Computed values

- Y₂GeSiO₇ (space group Cm, monoclinic), -0.5% uniaxial strain parallel to [001]: PBE mean atomic volume 13.9 Å³/atom
- ordered In₀.₅Ga₀.₅O (space group P4mm, tetragonal): LDA density of electronic states g(E) within roughly 0.2 eV on either side of the Fermi level 0.236 states/eV per atom
- Nb₃WC₂ (space group Cm, monoclinic), -1% uniaxial strain parallel to [001]: PET-OMat-S (machine-learned potential) mean atomic volume 13.8 Å³/atom
- 8H-SiC, +1% biaxial strain parallel to (0001): PBE calculated Eg (direct) 2.864 eV; vs experiment: unstrained SiC (3C, F-43m): smallest direct gap 6.0 eV (298 K)
- FeCo₂NiB₄ (space group Pm, monoclinic), -1.5% biaxial strain parallel to (100): MACE-MPA-0 (machine-learned potential) energy difference ΔE with respect to the unstrained lattice 5.095 meV per atom, mean biaxial stress (tension positive) -7.100 GPa
- Mo2S3Se (space group P-3m1), +2% biaxial strain in the (0001) plane: LDA (remark: doubtful) electron band mass 0.75 m₀
- In₂AlNSb₂ (space group Imm2, orthorhombic): PET-OMAD-S (machine-learned potential) E_f -0.05 eV per atom
- β-Li3PO4 (space group Pmn21), +0.8% uniaxial strain along [001]: PBE calculated band-gap energy 5.90 eV; vs experiment: unstrained Li3PO4 (γ, Pnma): band gap 8.0 eV (single crystal)